Computed values

Within r²SCAN, the B5O3N3 (0001) surface (P-62m, No. 189) is found to have a γ_surf of 0.06 J m-2. Ta7Nb12N20 (P-6m2, No. 187) was studied in r²SCAN, where its volume equals 10.8 Å³ per atom. Yb6Nb13C18 (R-3, No. 148) was studied in DFT-LDA, where its volume equals 11.7 Å³ per atom. Within HSE, germanium disulfide (I-4, No. 82) is found to have a theoretical band gap of 3.72 eV. When GeS2 (amorphous, glass) is measured, the optical gap is 3.2 eV (approximate). stannite CuZn2GaS4 was studied in HSE, where its theoretical min. direct gap equals 2.58 eV, its calculated density equals 4.18 g/cc and its formation energy ΔEcp relative to the most competing phases equals 2 meV atom⁻¹. KSc(CO3)2 (R-3, No. 148) was studied in HSE, where its theoretical band gap equals 5.81 eV. Fe4Pt5B (P1) was studied in r²SCAN, where its net spin moment equals 1.33 μB per atom. Yb3IrC4 (C2/m, No. 12) was studied in r2SCAN+rVV10, where its shear modulus equals 42 GPa and its elastic modulus equals 110 GPa. The (10-10) surface of BaTcO3 (P63/mmc) was studied in r²SCAN, where its γ_surf equals 1.03 J m-2. Within r2SCAN+rVV10, Ta4TeS7 (P6_3mc, No. 186) is found to have a formation energy per atom of -1.10 eV per atom. Within r²SCAN, RbY12Ge10Te2 (Cmmm, No. 65) is found to have a calculated density of 5.72 g/cc, a cohesive energy (E_coh) of 4.78 eV per atom and a density of states at the Fermi level of 0.481 per eV per atom. Rb2Li2Cu2SeS2 (I-4m2, No. 119) was studied in rev-vdW-DF2, where its calculated density equals 4.13 g/cc and its formation energy ΔEcp relative to the most competing phases equals 104 meV atom⁻¹. Within r2SCANh, Pb5Hf4ZrO15 (R3c) is found to have a formation energy per atom of -2.75 eV per atom. the La3Tl2 (201) surface (P4/mbm, No. 127) was studied in r²SCAN, where its r2SCAN energy change on adsorption of CH4 without dissociation equals -0.21 eV. Within r²SCAN, Hf3PbB (Pm-3m, No. 221) is found to have a formation energy per atom of -0.32 eV per atom. Within r²SCAN, the ThCoSi3 (100) surface (I4mm, No. 107) (spin-unpolarized) is found to have an electron work function of 3.89 eV. Ta4HgC2PS2 (P-6m2) was studied in r²SCAN, where its volume equals 16.9 Å³ per atom. PrNiO3 perovskite (Pnma, No. 62) was studied in r2SCAN+U, where its calculated density equals 7.30 g/cc, its formation energy ΔEcp relative to the most competing phases equals -47 meV atom⁻¹ and its density of states at the Fermi level equals 0.04 per eV per atom. Within r²SCAN, Sc2InSe (P63/mmc) is found to have a shear modulus of 43 GPa and an elastic modulus of 107 GPa. Cu2SiS3 (Cmc2_1, No. 36) was studied in the study of doping limits (r2SCAN, against HSE06's band edges), where its n-type doping limit below the conduction band minimum equals 1.15 eV and its lowest Fermi level attainable by p-type doping, referenced to the VBM equals -0.44 eV. LiEr3Ir2 (P-3m1, No. 164) was studied in r²SCAN (remark: 4f moments left out), where its net spin moment equals 0.00 μB per atom. NaLa3GeS3 (I4_132, No. 214) was studied in r2SCAN+rVV10, where its net spin moment equals 0.00 μB per atom. Within r²SCAN, the (331) surface of ScHfOs2 (Fm-3m) is found to have an electron work function of 4.03 eV. Within r²SCAN, La3Al5O12 (Ia-3d) is found to have a formation energy per atom of -3.47 eV per atom. A dilute Cu solute in ScZrW2MoC5 (Pm) was studied in r²SCAN, where its ΔH_sol(Cu) equals 3.21 eV, its enthalpy of solution of Cu at saturation equals 3.21 eV, its change in supercell volume due to one Cu atom equals 9.4 Å^3 and its excess of the dissolution enthalpy at saturation over its element-referenced value equals 0.00 eV. Within r²SCAN, Cu2MgO4 (I4_1/a, No. 88) is found to have an ion-clamped dielectric constant (r²SCAN) of 9.08. Within r²SCAN, L21 Ru2VGe (remark: the magnetic order is undecided) is found to have a largest site-resolved magnetic moment of 1.04 μB, a μ0M of 0.22 T, a magnitude of the spin polarization at the Fermi level of 98 % and an energy advantage of parallel spin alignment over the best alternative arrangement of 4 meV per magnetic atom. Ag2MgGeS4 (I-4, No. 82) was studied in r²SCAN, where its volume equals 22.4 Å³ per atom. Within r2SCAN+U, Ba15Cu8PdW8O48 (Pmm2) is found to have a K0 of 118 GPa. Within HSE, ilmenite zinc metastannate is found to have an electron Fermi-surface complexity factor calculated with the HSE06 hybrid functional of 1, a smallest principal electron effective mass (HSE06) of 0.24 m_e, a HSE06 electron effective mass along the heaviest direction of 0.25 m_e, an assured Fermi surface complexity factor for electrons from HSE06 of 1, an assured conduction-band density of states effective mass at the HSE06 level of 0.24 m_e and a smallest vertical energy difference, up to 5 eV, between the electron band and the next band near the conduction band edge in HSE06 of 4.07 eV. Within r²SCAN, Sc3Ti3N5 (P2_1/m, No. 11) is found to have a volume of 11.3 Å³ per atom. Within r²SCAN, the (0001) surface of KCdP (P63/mmc) is found to have an ionization potential (IP) of 1.40 eV.